DFT results

At the CCSD(T)//ωB97X-D3(BJ) level, the formation of the GaH(NH₂)⁺/NH₂⁻ ion pair in electron collisions with free GaH(NH₂)₂ molecules (remark: not checked against measurements) shows an E_th (thermochemical, 0 K) of 10.03 eV.

According to PBE0-D3(BJ)//ωB97X-D3(BJ), the gas-phase dissociative electron attachment e⁻ + ZnEt(SMe) → ZnEt + SMe⁻ (remark: not checked against measurements) has an E_th (thermochemical, 0 K) of 1.55 eV.

According to ωB97M-V//ωB97X-D3(BJ), the gas-phase dissociative ionization e⁻ + B(SH) → B + SH⁺ + 2 e⁻ (remark: not checked against measurements) has an E_th (thermochemical, 0 K) of 14.56 eV.

At the r²SCAN-D4//ωB97X-D3(BJ) level, the gas-phase DEA channel Ni(PH₃) + e⁻ → Ni⁻ + PH₃ (remark: not checked against measurements; the double hybrid and the other functionals disagree) shows an E_th (thermochemical, 0 K) of 0.22 eV.